Simulation summary

DFT-PBEsol predicts that HfO<sub>4</sub>Sn (Cmmm, orthorhombic) has a harmonic average of the effective mass of holes over crystal directions of 1.706 mₑ, an isotropic shear modulus μ (Hill approximation) of 95.72 GPa, a polycrystalline Young's modulus (Hill) of 248.6 GPa, an isotropic Poisson ratio (VRH) of 0.299, a v<sub>L</sub> (polycrystal) of 6.420 km s⁻¹ and a transverse sound velocity v<sub>t</sub> of the polycrystalline aggregate of 3.441 km s⁻¹.

DFT-r2SCAN predicts that Na<sub>5</sub>O<sub>4</sub>PTe (P4/nmm, tetragonal) (remark: doubtful) has a harmonic average of the effective mass of holes over crystal directions of 1.684 mₑ.

DFT-r2SCAN predicts that Cd<sub>2</sub>Mg<sub>2</sub>Se<sub>5</sub>Te<sub>3</sub>Zn<sub>4</sub> (Pm, monoclinic) has a harmonic average of the effective mass of holes over crystal directions of 0.362 mₑ and an energy relative to the composition-weighted average of MgCdZn<sub>2</sub>Te<sub>4</sub> and MgCdZn<sub>2</sub>Se<sub>4</sub> in their R3m forms of 35.50 meV per atom.

HLE17 predicts that Ca<sub>2</sub>O<sub>8</sub>SeW (P2/c, monoclinic) has a harmonic average of the effective mass of holes over crystal directions of 3.229 mₑ.

DFT-r2SCAN predicts that CoF<sub>6</sub>MgSn (P312, trigonal) has a harmonic average of the effective mass of holes over crystal directions of 3.596 mₑ and a maximum atom-resolved spin moment of 2.691 Bohr magnetons.

GLLB-SC gives Hf2ZrS2Se4 (C2/m) a harmonic average of the effective mass of holes over crystal directions of 0.332 mₑ.

DFT-PBEsol predicts that Cs2GeSeTe (P21/m) has a harmonic average of the effective mass of holes over crystal directions of 0.501 mₑ.

MS1 gives Bi4S5Se (C2/m) (remark: doubtful) a harmonic average of the effective mass of holes over crystal directions of 0.991 mₑ.

DFT-r2SCAN predicts that Ga4Si2TeSe (I-4) has a harmonic average of the effective mass of holes over crystal directions of 0.179 mₑ, an isotropic shear modulus μ (Hill approximation) of 36.72 GPa, a polycrystalline Young's modulus (Hill) of 91.61 GPa, an energy relative to the composition-weighted average of Ga<sub>2</sub>SiTe and Ga<sub>2</sub>SiSe in their I-42d forms of 9.412 meV per atom, an isotropic Poisson ratio (VRH) of 0.248 and a v<sub>L</sub> (polycrystal) of 4.877 km s⁻¹.

AM05 gives Ca3Bi3As2PSeS2 (P1) a harmonic average of the effective mass of holes over crystal directions of 0.353 mₑ.

GAM predicts that KLaSSe (R3m, rhombohedral) has a harmonic average of the effective mass of holes over crystal directions of 0.968 mₑ.

DFT-PBEsol gives K<sub>3</sub>NaO<sub>2</sub> (P-3m1, trigonal) (remark: doubtful) a harmonic average of the effective mass of holes over crystal directions of 5.188 mₑ.

DFT (LDA) predicts that AsBrClPSr<sub>4</sub> (P2/m, monoclinic) (remark: doubtful) has a harmonic average of the effective mass of holes over crystal directions of 0.621 mₑ.

rev-vdW-DF2 gives Cr<sub>2</sub>Ga<sub>2</sub>SSe<sub>5</sub> (Cm, monoclinic) a harmonic average of the effective mass of holes over crystal directions of 0.555 mₑ, a maximum atom-resolved spin moment of 2.919 Bohr magnetons and an energy relative to the composition-weighted average of CrGaSe<sub>3</sub> and CrGaS<sub>3</sub> in their Cmc21 forms of 5.086 meV per atom.

rev-vdW-DF2 gives a sheet of Pt2SSe2Te (P21) (2 layers) a harmonic average of the effective mass of holes over crystal directions of 0.974 mₑ.

r2SCAN+D3(BJ) gives S<sub>5</sub>Se<sub>3</sub> (P1, triclinic) (remark: doubtful) a harmonic average of the effective mass of holes over crystal directions of 0.396 mₑ.

BEEF-vdW gives Cu<sub>2</sub>FrLiNa<sub>2</sub>P<sub>2</sub> (C2/m, monoclinic) a harmonic average of the effective mass of holes over crystal directions of 0.581 mₑ.

r2SCAN+D3(BJ) predicts that Bi<sub>2</sub>SbScTe<sub>6</sub> (Pm, monoclinic) has a harmonic average of the effective mass of holes over crystal directions of 0.229 mₑ.

DFT-PBEsol gives CdPb<sub>4</sub>STe<sub>4</sub> (R-3m, rhombohedral) a harmonic average of the effective mass of holes over crystal directions of 0.197 mₑ, an isotropic shear modulus μ (Hill approximation) of 20.99 GPa, a polycrystalline Young's modulus (Hill) of 55.19 GPa, a C<sub>11</sub> of 76.71 GPa and a C<sub>12</sub> of 34.37 GPa.

DFT-PBEsol predicts that HfIn<sub>2</sub>O<sub>7</sub>Si (Cm, monoclinic) (remark: doubtful) has a harmonic average of the effective mass of holes over crystal directions of 2.679 mₑ.

DFT-PBEsol gives Br<sub>4</sub>Cl<sub>2</sub>Rb<sub>5</sub>Tl (Cm, monoclinic) (remark: doubtful) a harmonic average of the effective mass of holes over crystal directions of 6.562 mₑ.

LAK predicts that a 2D slab of At<sub>2</sub>Cd (R-3m, rhombohedral) (number of layers: 3) has a harmonic average of the effective mass of holes over crystal directions of 0.545 mₑ.

DFT (LDA) predicts that Br<sub>4</sub>CaK<sub>2</sub> (C2/m, monoclinic) has a harmonic average of the effective mass of holes over crystal directions of 0.950 mₑ, an isotropic shear modulus μ (Hill approximation) of 10.18 GPa, a polycrystalline Young's modulus (Hill) of 26.04 GPa, an isotropic Poisson ratio (VRH) of 0.278 and a v<sub>L</sub> (polycrystal) of 3.099 km s⁻¹.

r2SCAN+rVV10 predicts that WMoS2Se2 (Pmc21) has a harmonic average of the effective mass of holes over crystal directions of 0.844 mₑ.